At the HISS level, Ga_N in gallium(III) nitride (overall spin moment 3 μB when the defect charge is +1, 2 μB when it is 0) (remark: such barriers missed their lab check, and real ones can be far lower) shows a Marcus barrier for electron capture in charge state +1 of 0.35 eV, a classical barrier for hole capture at charge state 0 (configuration-coordinate diagram) of 1.93 eV and a Marcus-theory energy barrier to hole capture, initial charge 0 of 1.42 eV.

According to DD-r2SCAN, B on Si's site next to a vacancy of O in alpha-quartz SiO2 [P3221] (net spin 1 μB at charge 0 and 0 μB at charge -1) (remark: the pair isn't bound at some charges; one vibration describes it poorly; the carrier moves to other atoms on the way, and a lower barrier may exist; such barriers missed their lab check, and real ones can be far lower) has a Marcus-theory energy barrier to hole capture, initial charge -1 of 2.14 eV.

At the HISS level, V_Zr in ordered Hf0.5Zr0.5O2 [Pc] (overall spin moment 0 μB when the defect charge is 0, 1 μB when it is -1) (remark: the same atoms are lower as another defect; a lower electronic state was found; one vibration describes it poorly; the host also self-traps holes; from an extrapolated curve; such barriers missed their lab check, and real ones can be far lower) shows a Marcus-theory energy barrier to hole capture, initial charge -1 of 0.25 eV.

According to HISS, Os on Zr's site in monoclinic ZrO2 [P21/c] (net spin 2 μB at charge +2 and 3 μB at charge +1) (remark: a lower electronic state was found; the carrier changes its orbital on the way; such barriers missed their lab check, and real ones can be far lower) has a Marcus barrier for electron capture in charge state +2 of 1.28 eV.

According to r2SCAN, Zn_Si in silicon (overall spin moment 2 μB when the defect charge is 0, 1 μB when it is -1) (remark: the spin is unsure; the carrier changes its orbital on the way; such barriers missed their lab check, and real ones can be far lower) has a Marcus barrier for electron capture in charge state 0 of 1.77 eV and a Marcus-theory energy barrier to hole capture, initial charge -1 of 0.17 eV.

According to DD-r2SCAN, the (Sn_Ge + H_i) complex in germanium (overall spin moment 1 μB when the defect charge is 0, 0 μB when it is -1) (remark: one charge is never the lowest (negative U); such barriers missed their lab check, and real ones can be far lower) has a Marcus barrier for electron capture in charge state 0 of 0.38 eV and a Marcus-theory energy barrier to hole capture, initial charge -1 of 0.04 eV.

At the r2SCAN level, As on O's site in β-Ga2O3 [C2/m] (on the O site with 3 Ga neighbours at a mean 1.91 Å, net spin 0 μB at charge +3 and 1 μB at charge +2, in a metastable form at charge +3) (remark: it has rearranged away from the named sites; one charge is never the lowest (negative U); the host also self-traps holes; from an extrapolated curve; such barriers missed their lab check, and real ones can be far lower) shows a Marcus-theory energy barrier to hole capture, initial charge +2 of 0.00 eV.

According to HSE06, Zn_Si in sinoite (disilicon dinitride oxide) (overall spin moment 1 μB when the defect charge is -1, 0 μB when it is -2) (remark: the carrier changes its orbital on the way; such barriers missed their lab check, and real ones can be far lower) has a Marcus-theory energy barrier to hole capture, initial charge -2 of 0.30 eV.

At the HISS level, Ca_Hf in baddeleyite-type hafnia (spin magnetic moments of 0 and 1 μB in charge states 0 and -1, respectively, metastable in charge state -1) (remark: one charge is never the lowest (negative U); the carrier changes its orbital on the way; one vibration describes it poorly; the host also self-traps holes; from an extrapolated curve; such barriers missed their lab check, and real ones can be far lower) shows a Marcus-theory energy barrier to hole capture, initial charge -1 of 0.23 eV.

According to HSE06, Sc_In in bixbyite indium(III) oxide (at the In site with 6 O neighbors (average distance 2.19 Å), spin moment 1 μB in the +1 charge state and 0 μB in the 0 charge state) (remark: from an extrapolated curve; such barriers missed their lab check, and real ones can be far lower) has a Marcus barrier for electron capture in charge state +1 of 0.57 eV.

At the HISS level, interstitial Rh in 4H-SiC [P63mc] (net spin 1 μB at charge 0 and 0 μB at charge -1) (remark: other motions may carry the capture; the carrier changes its orbital on the way; such barriers missed their lab check, and real ones can be far lower) shows a Marcus barrier for electron capture in charge state 0 of 0.27 eV.

According to HSE06, Si_i in β-silicon nitride [P6_3/m] (overall spin moment 0 μB when the defect charge is 0, 1 μB when it is -1) (remark: the spin is unsure; a lower electronic state was found; one vibration describes it poorly; such barriers missed their lab check, and real ones can be far lower) has a Marcus barrier for electron capture in charge state 0 of 0.03 eV and a Marcus-theory energy barrier to hole capture, initial charge -1 of 1.30 eV.

According to HSE06, Li on Zn's site in InGaZnO4 [P2/m] (with its cations ordered, net spin 1 μB at charge 0 and 0 μB at charge -1) (remark: the carrier changes its orbital on the way; from an extrapolated curve; such barriers missed their lab check, and real ones can be far lower) has a Marcus barrier for electron capture in charge state 0 of 0.22 eV, a classical barrier for hole capture at charge state -1 (configuration-coordinate diagram) of 0.10 eV and a Marcus-theory energy barrier to hole capture, initial charge -1 of 0.09 eV.

According to HSE06, Y_Si in zinc-blende Si0.5Ge0.5 (chemically ordered alloy, total spin moment of 0 μ_B in the +1 charge state and 1 μ_B in the 0 charge state) (remark: other motions may carry the capture; one vibration describes it poorly; such barriers missed their lab check, and real ones can be far lower) has a Marcus barrier for electron capture in charge state +1 of 0.46 eV.

At the DD-r2SCAN level, P on Al's site in α-Al2O3 [R-3c] (net spin 1 μB at charge +1 and 0 μB at charge 0) (remark: one charge is never the lowest (negative U); such barriers missed their lab check, and real ones can be far lower) shows a Marcus barrier for electron capture in charge state +1 of 0.96 eV and a Marcus-theory energy barrier to hole capture, initial charge 0 of 1.76 eV.